Calculated properties

## diffusion of the W vacancy along the (114)[1-10] symmetric tilt grain boundary in C11b WSi2
PBEsol results
remark: not checked against measurements
ΔEm ([1-10]): 3.32 eV
ΔEm ([22-1]): 3.32 eV
lowest-direction migration energy relative to bulk: -2.70 eV
migration barrier in the easiest direction minus the bulk's, plus the segregation energy: -3.99 eV

## reaction hfac* → CF3C(O)CC(CF3)O* + H* on Al-terminated θ-CuAl2(001), hfac: hexafluoroacetylacetonate
optB88-vdW//rev-vdW-DF2 results
remark: not checked against measurements; the surface itself rearranges
energy change of the surface reaction, each species adsorbed on its own: 0.93 eV

## phosphorus impurity at the CSL Σ3 (112)[1-10] symmetric tilt boundary in face-centred cubic iridium, one impurity atom per 0.72 nm²
RPBE results
remark: the same calculation in r2SCAN missed its lab check
solute segregation energy to the lowest-energy site from a substitutional site in bulk Ir (negative if bound): -1.26 eV

## amorphous SiO2 with 4.1 OH per nm², reaction C6H4N3* + H2O → benzotriazole + OH* at a full inhibitor layer of benzotriazole (bound by benzotriazole + OH* → C6H4N3* + H2O; 2.1 per nm²), 1.45 nm² cell, gas at 10 Pa
transition-state theory on ωB97M-V//r²SCAN+rVV10 results
remark: r2SCAN+rVV10 missed its lab check on layers' densities and losses; a higher saddle may lie on the way; one patch of a glass that a learned potential made; the slab has a lower form
log10(r_net / s⁻¹) per site at 150 °C, competing reactions neglected: -0.4
log10(r_net / s⁻¹) per site at 250 °C, competing reactions neglected: -0.2
log10(r_net / s⁻¹) per site at 350 °C, competing reactions neglected: -0.1
log10(r_net / s⁻¹) per site at 450 °C, competing reactions neglected: 0.0

## the gas-phase dissociative ionization e⁻ + 2-C5F8 → CF3CCCF2⁺ + CF3 + 2 e⁻, parent molecule: octafluoro-2-pentyne
B2GP-PLYP-D3(BJ)//ωB97X-D3(BJ) results
remark: this method's mean absolute error is over its lab check's limit
thermochemical threshold at 0 K: 12.10 eV

## m-HfO2, interstitial B atom, spin-polarized, total moment 0 μB at charge state +3 and 1 μB at charge state +2, not the lowest-energy structure but a metastable one at charge state +3
r2SCAN results
remark: one charge is never the lowest (negative U); the host also self-traps holes; such values missed their lab check
emission linewidth at 0 K for hole capture by the +2 charge state: 0.68 eV

## polar orthorhombic (Pca21) ZrO2 with Mg on 9.38% of the cation sites and compensating vacancies on 4.69% of the O sites, stress-free, one quasi-random Zr29Mg3O61 cell, single domain, axis 1 the long one and 3 along the polarization as counted from fluorite
r²SCAN+rVV10 results
remark: not checked against measurements; a more distorted form of the stress-free polar phase is lower; functionals disagree widely
d33 piezoelectric coefficient: -0.6 pm/V
d33,f piezo coefficient of a clamped thin film (c-axis direction): -0.97 pm/V

## tetragonal P42/nmc Hf0.5Zr0.5O2 with Gd substituting 6.25% of the cation sites and charge-compensating vacancies on 1.56% of the O sites, Hf15Zr15Gd2O63 SQS supercell, one configuration, matched to the polar phase's (111) plane at +3% biaxial strain, own lowest-energy orientation
PBEsol results
remark: the same calculation in r2SCAN+rVV10 missed its lab check; the tetragonal cell is distorted, and is tetragonal only on average
total energy relative to the ferroelectric orthorhombic (Pca2_1) film: -7.0 meV per formula unit